Relaxed structures from a DFT study of CH3CH(CH3)NCHCH adsorbed on Al-terminated NiAl(100)

They can include metastable forms and reference structures, such as a clean host or a free molecule. Learned potentials proposed many of the starting structures, and made any amorphous part.

A slab (Al48C5H9NNi36), relaxed in rev-vdW-DF2 with the first 48 atoms held:
99
Lattice="10.3862 0 0 -3.9947 9.5872 0 0 0 27.5" pbc="T T F"
Al 1.997 0.4 6
Al 5.992 1.198 6
Al -0.399 1.997 6
Al 3.595 2.796 6
Al 7.59 3.595 6
Al 1.198 4.394 6
Al 5.193 5.193 6
Al -1.198 5.992 6
Al 2.796 6.791 6
Al 6.791 7.59 6
Al 0.399 8.389 6
Al 4.394 9.188 6
Ni 0 0 7.44
Ni 3.995 0.799 7.44
Ni 7.989 1.598 7.44
Ni 1.598 2.397 7.44
Ni 5.593 3.196 7.44
Ni -0.799 3.995 7.44
Ni 3.196 4.794 7.44
Ni 7.19 5.593 7.44
Ni 0.799 6.392 7.44
Ni 4.794 7.19 7.44
Ni -1.598 7.989 7.44
Ni 2.397 8.788 7.44
Al 1.997 0.4 8.881
Al 5.992 1.198 8.881
Al -0.399 1.997 8.881
Al 3.595 2.796 8.881
Al 7.59 3.595 8.881
Al 1.198 4.394 8.881
Al 5.193 5.193 8.881
Al -1.198 5.992 8.881
Al 2.796 6.791 8.881
Al 6.791 7.59 8.881
Al 0.399 8.389 8.881
Al 4.394 9.188 8.881
Ni 0 0 10.321
Ni 3.995 0.799 10.321
Ni 7.989 1.598 10.321
Ni 1.598 2.397 10.321
Ni 5.593 3.196 10.321
Ni -0.799 3.995 10.321
Ni 3.196 4.794 10.321
Ni 7.19 5.593 10.321
Ni 0.799 6.392 10.321
Ni 4.794 7.19 10.321
Ni -1.598 7.989 10.321
Ni 2.397 8.788 10.321
Al 1.996 0.41 11.753
Al 5.953 1.185 11.779
Al -0.416 2.035 11.777
Al 3.586 2.757 11.782
Al 7.592 3.639 11.784
Al 1.204 4.359 11.777
Al 5.226 5.215 11.779
Al -1.188 5.961 11.761
Al 2.825 6.793 11.774
Al 6.781 7.588 11.762
Al 0.428 8.39 11.752
Al 4.36 9.192 11.767
Ni 10.344 0.023 13.146
Ni -1.566 7.974 13.084
Ni 7.915 1.651 13.163
Ni 5.579 3.201 13.222
Ni 3.258 4.756 13.169
Ni 0.833 6.349 13.208
Ni 1.567 2.325 13.319
Ni 4.832 7.248 13.318
Ni 2.39 8.774 13.307
Ni 3.933 0.711 13.385
Ni -0.789 4.029 13.375
Ni 7.248 5.685 13.368
Al 1.91 0.297 14.618
Al 5.972 1.208 14.629
Al -0.48 1.969 14.628
Al 3.594 2.782 14.626
Al 7.555 3.612 14.632
Al 1.281 4.367 14.592
Al 5.204 5.195 14.619
Al 2.837 6.738 14.591
Al 6.805 7.679 14.65
Al 0.39 8.286 14.603
Al 4.376 9.275 14.624
Al -1.138 6.08 14.652
C -2.693 8.579 16.248
N -0.618 7.221 16.282
H 1.022 6.014 16.696
C -1.552 8.07 16.853
H -3.298 9.182 16.941
C 0.304 6.603 17.299
H 1.622 8.338 17.413
H -1.002 4.885 17.594
H -1.326 8.367 17.886
C 1.119 7.625 18.087
C -0.46 5.632 18.196
H 1.899 7.101 18.659
H -1.189 6.158 18.832
H 0.512 8.196 18.805
H 0.241 5.094 18.852

A slab (Al48C5H9NNi36), relaxed in rev-vdW-DF2 with the first 48 atoms held:
99
Lattice="10.3862 0 0 -3.9947 9.5872 0 0 0 27.5" pbc="T T F"
Al 1.997 0.4 6
Al 5.992 1.198 6
Al -0.399 1.997 6
Al 3.595 2.796 6
Al 7.59 3.595 6
Al 1.198 4.394 6
Al 5.193 5.193 6
Al -1.198 5.992 6
Al 2.796 6.791 6
Al 6.791 7.59 6
Al 0.399 8.389 6
Al 4.394 9.188 6
Ni 0 0 7.44
Ni 3.995 0.799 7.44
Ni 7.989 1.598 7.44
Ni 1.598 2.397 7.44
Ni 5.593 3.196 7.44
Ni -0.799 3.995 7.44
Ni 3.196 4.794 7.44
Ni 7.19 5.593 7.44
Ni 0.799 6.392 7.44
Ni 4.794 7.19 7.44
Ni -1.598 7.989 7.44
Ni 2.397 8.788 7.44
Al 1.997 0.4 8.881
Al 5.992 1.198 8.881
Al -0.399 1.997 8.881
Al 3.595 2.796 8.881
Al 7.59 3.595 8.881
Al 1.198 4.394 8.881
Al 5.193 5.193 8.881
Al -1.198 5.992 8.881
Al 2.796 6.791 8.881
Al 6.791 7.59 8.881
Al 0.399 8.389 8.881
Al 4.394 9.188 8.881
Ni 0 0 10.321
Ni 3.995 0.799 10.321
Ni 7.989 1.598 10.321
Ni 1.598 2.397 10.321
Ni 5.593 3.196 10.321
Ni -0.799 3.995 10.321
Ni 3.196 4.794 10.321
Ni 7.19 5.593 10.321
Ni 0.799 6.392 10.321
Ni 4.794 7.19 10.321
Ni -1.598 7.989 10.321
Ni 2.397 8.788 10.321
Al 3.605 2.805 11.747
Al 0.387 8.41 11.745
Al 1.992 0.403 11.776
Al 6.014 1.161 11.756
Al -0.388 2.023 11.773
Al 7.627 3.611 11.777
Al 1.199 4.393 11.765
Al 5.22 5.209 11.793
Al -1.24 5.994 11.768
Al 2.794 6.789 11.772
Al 6.747 7.576 11.798
Al 4.388 9.148 11.79
Ni 5.666 3.151 13.145
Ni 0.74 6.416 13.122
Ni -0.009 0.051 13.204
Ni 4.008 0.853 13.177
Ni 8.011 1.568 13.203
Ni 3.205 4.784 13.184
Ni 1.646 2.429 13.289
Ni -0.738 4.061 13.326
Ni -1.68 7.973 13.289
Ni 2.399 8.714 13.338
Ni 7.22 5.595 13.389
Ni 4.64 7.107 13.424
Al 0.339 8.46 14.509
Al 2.002 0.421 14.62
Al 6.005 1.188 14.602
Al -0.395 2.013 14.621
Al 3.684 2.8 14.612
Al 7.617 3.54 14.609
Al 5.193 5.083 14.641
Al 6.694 7.632 14.6
Al 4.402 9.2 14.638
Al 1.266 4.383 14.653
Al -1.136 6.032 14.689
Al 2.602 6.685 14.733
C 1.708 5.54 16.275
N -0.638 6.237 16.558
H 2.52 5.208 16.941
H -2.559 6.925 16.927
C 0.582 5.979 17.022
C -1.678 6.65 17.541
H -0.994 8.711 17.66
H 7.99 4.614 17.813
H 0.713 6.105 18.108
C -1.281 7.892 18.337
C -2.087 5.474 18.427
H -2.133 8.232 18.944
H -0.441 7.694 19.02
H -1.253 5.155 19.072
H 7.456 5.759 19.073

A slab (Al48C5H9NNi36), relaxed in rev-vdW-DF2 with the first 48 atoms held:
99
Lattice="10.3862 0 0 -3.9947 9.5872 0 0 0 27.5" pbc="T T F"
Al 1.997 0.4 6
Al 5.992 1.198 6
Al -0.399 1.997 6
Al 3.595 2.796 6
Al 7.59 3.595 6
Al 1.198 4.394 6
Al 5.193 5.193 6
Al -1.198 5.992 6
Al 2.796 6.791 6
Al 6.791 7.59 6
Al 0.399 8.389 6
Al 4.394 9.188 6
Ni 0 0 7.44
Ni 3.995 0.799 7.44
Ni 7.989 1.598 7.44
Ni 1.598 2.397 7.44
Ni 5.593 3.196 7.44
Ni -0.799 3.995 7.44
Ni 3.196 4.794 7.44
Ni 7.19 5.593 7.44
Ni 0.799 6.392 7.44
Ni 4.794 7.19 7.44
Ni -1.598 7.989 7.44
Ni 2.397 8.788 7.44
Al 1.997 0.4 8.881
Al 5.992 1.198 8.881
Al -0.399 1.997 8.881
Al 3.595 2.796 8.881
Al 7.59 3.595 8.881
Al 1.198 4.394 8.881
Al 5.193 5.193 8.881
Al -1.198 5.992 8.881
Al 2.796 6.791 8.881
Al 6.791 7.59 8.881
Al 0.399 8.389 8.881
Al 4.394 9.188 8.881
Ni 0 0 10.321
Ni 3.995 0.799 10.321
Ni 7.989 1.598 10.321
Ni 1.598 2.397 10.321
Ni 5.593 3.196 10.321
Ni -0.799 3.995 10.321
Ni 3.196 4.794 10.321
Ni 7.19 5.593 10.321
Ni 0.799 6.392 10.321
Ni 4.794 7.19 10.321
Ni -1.598 7.989 10.321
Ni 2.397 8.788 10.321
Al 5.217 5.189 11.745
Al -1.194 6.004 11.747
Al 1.998 0.44 11.777
Al 5.996 1.153 11.798
Al -0.38 2.018 11.773
Al 3.612 2.759 11.768
Al 7.596 3.592 11.776
Al 1.197 4.394 11.765
Al 2.796 6.789 11.772
Al 6.748 7.595 11.756
Al 0.403 8.42 11.793
Al 4.36 9.167 11.79
Ni 3.241 4.748 13.122
Ni -1.668 8.04 13.145
Ni 10.35 0.009 13.202
Ni 8.04 1.61 13.204
Ni 7.235 5.626 13.177
Ni 0.786 6.396 13.184
Ni 1.636 2.478 13.327
Ni 5.61 3.114 13.289
Ni -0.787 4.051 13.289
Ni 4.725 7.164 13.338
Ni 3.985 0.828 13.39
Ni 2.379 8.614 13.423
Al 5.282 5.165 14.509
Al 1.936 0.404 14.609
Al 6.069 1.125 14.599
Al -0.387 2.007 14.621
Al 7.608 3.609 14.62
Al -1.229 6.076 14.612
Al 6.776 7.598 14.602
Al 0.298 8.346 14.641
Al 4.402 9.2 14.638
Al 3.609 2.87 14.689
Al 1.163 4.452 14.653
Al 2.773 6.571 14.733
C 2.06 5.306 16.275
N 3.607 3.409 16.558
H 4.991 1.909 16.925
H 1.441 5.927 16.941
C 2.899 4.436 17.022
C 4.391 2.61 17.54
H 6.016 4.048 17.675
H 2.797 1.149 17.796
H 2.965 4.605 18.108
C 5.375 3.454 18.345
C 3.464 1.768 18.417
H 6.023 2.799 18.945
H 4.863 4.141 19.036
H 4.052 1.101 19.064
H 2.839 2.407 19.06

A slab (Al48C5H9NNi36), relaxed in rev-vdW-DF2 with the first 48 atoms held:
99
Lattice="10.3862 0 0 -3.9947 9.5872 0 0 0 27.5" pbc="T T F"
Al 1.997 0.4 6
Al 5.992 1.198 6
Al -0.399 1.997 6
Al 3.595 2.796 6
Al 7.59 3.595 6
Al 1.198 4.394 6
Al 5.193 5.193 6
Al -1.198 5.992 6
Al 2.796 6.791 6
Al 6.791 7.59 6
Al 0.399 8.389 6
Al 4.394 9.188 6
Ni 0 0 7.44
Ni 3.995 0.799 7.44
Ni 7.989 1.598 7.44
Ni 1.598 2.397 7.44
Ni 5.593 3.196 7.44
Ni -0.799 3.995 7.44
Ni 3.196 4.794 7.44
Ni 7.19 5.593 7.44
Ni 0.799 6.392 7.44
Ni 4.794 7.19 7.44
Ni -1.598 7.989 7.44
Ni 2.397 8.788 7.44
Al 1.997 0.4 8.881
Al 5.992 1.198 8.881
Al -0.399 1.997 8.881
Al 3.595 2.796 8.881
Al 7.59 3.595 8.881
Al 1.198 4.394 8.881
Al 5.193 5.193 8.881
Al -1.198 5.992 8.881
Al 2.796 6.791 8.881
Al 6.791 7.59 8.881
Al 0.399 8.389 8.881
Al 4.394 9.188 8.881
Ni 0 0 10.321
Ni 3.995 0.799 10.321
Ni 7.989 1.598 10.321
Ni 1.598 2.397 10.321
Ni 5.593 3.196 10.321
Ni -0.799 3.995 10.321
Ni 3.196 4.794 10.321
Ni 7.19 5.593 10.321
Ni 0.799 6.392 10.321
Ni 4.794 7.19 10.321
Ni -1.598 7.989 10.321
Ni 2.397 8.788 10.321
Al 7.574 3.601 11.75
Al 2.825 6.78 11.745
Al 4.395 9.175 11.745
Al 2.004 0.418 11.815
Al 5.962 1.199 11.754
Al -0.376 2 11.762
Al 3.566 2.778 11.817
Al 1.208 4.384 11.784
Al 5.179 5.184 11.785
Al -1.205 6 11.771
Al 6.829 7.596 11.781
Al 0.388 8.411 11.757
Ni 7.976 1.568 13.115
Ni 0.828 6.436 13.12
Ni 10.356 0.031 13.228
Ni 5.584 3.195 13.215
Ni -0.82 3.993 13.17
Ni 4.859 7.205 13.184
Ni 2.384 8.804 13.245
Ni 7.203 5.573 13.298
Ni 4.023 0.722 13.356
Ni 1.527 2.489 13.431
Ni 3.14 4.737 13.385
Ni -1.535 7.97 13.354
Al 2.874 6.816 14.503
Al 1.952 0.41 14.625
Al 6.047 1.227 14.589
Al -0.507 2.01 14.628
Al 7.592 3.533 14.594
Al 5.202 5.198 14.621
Al -1.205 5.933 14.643
Al 6.793 7.616 14.628
Al 4.383 9.19 14.608
Al 3.62 2.742 14.665
Al 1.076 4.558 14.725
Al 0.458 8.305 14.69
C -0.061 5.471 16.27
N 0.695 7.8 16.555
H 5.458 0.102 16.928
H -0.402 4.665 16.937
C 0.413 6.583 17.016
C 1.151 8.82 17.541
H 3.18 8.047 17.663
H 3.14 0.032 17.807
H 0.55 6.443 18.1
C 2.374 8.376 18.338
C -0.011 9.274 18.424
H 2.752 9.219 18.936
H 2.143 7.553 19.032
H 4.3 0.518 19.072
H -0.366 8.453 19.065

A slab (Al48C5H9NNi36), relaxed in rev-vdW-DF2 with the first 48 atoms held:
99
Lattice="10.3862 0 0 -3.9947 9.5872 0 0 0 27.5" pbc="T T F"
Al 1.997 0.4 6
Al 5.992 1.198 6
Al -0.399 1.997 6
Al 3.595 2.796 6
Al 7.59 3.595 6
Al 1.198 4.394 6
Al 5.193 5.193 6
Al -1.198 5.992 6
Al 2.796 6.791 6
Al 6.791 7.59 6
Al 0.399 8.389 6
Al 4.394 9.188 6
Ni 0 0 7.44
Ni 3.995 0.799 7.44
Ni 7.989 1.598 7.44
Ni 1.598 2.397 7.44
Ni 5.593 3.196 7.44
Ni -0.799 3.995 7.44
Ni 3.196 4.794 7.44
Ni 7.19 5.593 7.44
Ni 0.799 6.392 7.44
Ni 4.794 7.19 7.44
Ni -1.598 7.989 7.44
Ni 2.397 8.788 7.44
Al 1.997 0.4 8.881
Al 5.992 1.198 8.881
Al -0.399 1.997 8.881
Al 3.595 2.796 8.881
Al 7.59 3.595 8.881
Al 1.198 4.394 8.881
Al 5.193 5.193 8.881
Al -1.198 5.992 8.881
Al 2.796 6.791 8.881
Al 6.791 7.59 8.881
Al 0.399 8.389 8.881
Al 4.394 9.188 8.881
Ni 0 0 10.321
Ni 3.995 0.799 10.321
Ni 7.989 1.598 10.321
Ni 1.598 2.397 10.321
Ni 5.593 3.196 10.321
Ni -0.799 3.995 10.321
Ni 3.196 4.794 10.321
Ni 7.19 5.593 10.321
Ni 0.799 6.392 10.321
Ni 4.794 7.19 10.321
Ni -1.598 7.989 10.321
Ni 2.397 8.788 10.321
Al 1.204 4.41 11.743
Al -1.24 6.005 11.748
Al 2.01 0.425 11.78
Al 6.01 1.157 11.778
Al -0.402 1.996 11.782
Al 3.607 2.788 11.767
Al 7.617 3.582 11.754
Al 5.203 5.172 11.768
Al 2.801 6.827 11.791
Al 6.749 7.574 11.788
Al 0.396 8.437 11.774
Al 4.393 9.147 11.796
Ni 0.729 6.454 13.145
Ni 5.656 3.124 13.152
Ni -0.758 4.067 13.169
Ni 3.194 4.794 13.164
Ni -1.651 8.002 13.169
Ni 0.032 0.02 13.251
Ni 7.993 1.493 13.33
Ni 1.621 2.462 13.267
Ni 7.144 5.555 13.322
Ni 4.05 0.883 13.369
Ni 4.801 6.982 13.401
Ni 2.334 8.833 13.413
Al 7.695 3.565 14.531
Al 2.004 0.417 14.623
Al -0.371 2.051 14.595
Al 3.557 2.868 14.645
Al 1.175 4.486 14.603
Al -1.215 6.018 14.613
Al 2.71 6.739 14.612
Al 6.807 7.591 14.636
Al 0.294 8.382 14.601
Al 4.437 9.063 14.563
Al 5.193 4.968 14.725
Al 6.014 1.271 14.79
C 4.437 3.755 16.257
N 5.877 1.778 16.707
H 3.804 4.399 16.888
H 8.268 0.169 16.989
C 5.18 2.856 17.065
H 1.98 8.576 17.128
H 8.449 1.819 17.637
C 7.95 0.852 17.799
C 6.434 0.997 17.85
C 1.742 9.231 17.982
H 0.65 9.35 18.03
H 5.152 3.035 18.154
H 8.314 0.415 18.741
H 6.199 1.583 18.756
H 2.081 8.721 18.897
